Simulation summary

crystal	symmetry	functional	remark	result
CrKSeTe	F-43m	r2SCAN+rVV10	-	magnetic moment 0.75 μB/atom
AlSe	P6_3/mmc	r2SCAN+rVV10	-	calculated band gap 1.43 eV
CNiV	Cmcm	r2SCAN meta-GGA	-	volume 9.1 Å³/atom
ZrNb2Fe4Co	R3m	r2SCAN meta-GGA	-	calculated band gap 0.00 eV
B2Fe2MnPt	I4_1md	r2SCAN meta-GGA	-	formation energy -0.30 eV/atom
paramontroseite O2V	-	r2SCAN+U	-	shear modulus 73 GPa; Young's modulus 187 GPa
ZnAl2S4	Cmc21	r2SCAN meta-GGA	-	magnetic moment 0.00 μB/atom
cubic Co3Se4	-	r2SCAN meta-GGA	the magnetic order is undecided	largest atomic moment 2.05 μB; magnetisation 0.00 T
ZnBe3Mo4N8	Pm	r2SCAN meta-GGA	-	volume 9.2 Å³/atom
SnNb2O7	Pnna	r2SCAN+rVV10	-	volume 12.0 Å³/atom
BaMnS5Sc2	Cmc2_1	r2SCAN meta-GGA	-	magnetic moment 0.00 μB/atom
CuFeNbO6	P-1	r2SCAN+U	-	volume 13.5 Å³/atom
LiScTe2	R-3m	r2SCAN meta-GGA	-	density 4.86 g/cm³; energy above competing phases 16 meV/atom; cohesive energy 3.92 eV/atom
Ba5Fe4KMgO19RbW2	P3m1	r2SCAN meta-GGA	-	formation energy -2.50 eV/atom
Hf10Rh4Zn	I4/mmm	r2SCAN meta-GGA	-	volume 18.8 Å³/atom
CuMn3Nd4O4P3Te	P4/nmm	HSE06 hybrid DFT	4f levels left out	calculated band gap 1.09 eV
CrNiC	P21/m	r2SCAN meta-GGA	-	largest atomic moment 1.42 μB; magnetisation 0.00 T; size of the spin polarisation at Fermi level 0.00 %; lead of parallel spins over the best other order -43 meV per magnetic atom
CoCuF7Sr	C2/c	r2SCAN+U	-	volume 13.8 Å³/atom
FMnO3Ti	Cc	r2SCAN+U	-	volume 10.7 Å³/atom
Ge7Rb7SiTe12Tl	P1	r2SCAN+rVV10	-	density 4.72 g/cm³; energy above competing phases 111 meV/atom; cohesive energy 3.04 eV/atom
O5Pb3Zr	P-1	r2SCAN+rVV10	-	density 8.22 g/cm³; energy above competing phases 79 meV/atom; cohesive energy 5.32 eV/atom
MgNb2O4	Pnnm	r2SCAN meta-GGA	-	magnetic moment 0.00 μB/atom
FeGa8Tb2	P4/mmm	r2SCAN meta-GGA	-	spin polarisation of a current along its best direction 0.00 %; largest altermagnetic splitting 0.00 eV; mean altermagnetic splitting 0.000 eV
Al2O4V (121)	Imma	r2SCAN meta-GGA	may be polar	surface energy 1.67 J/m2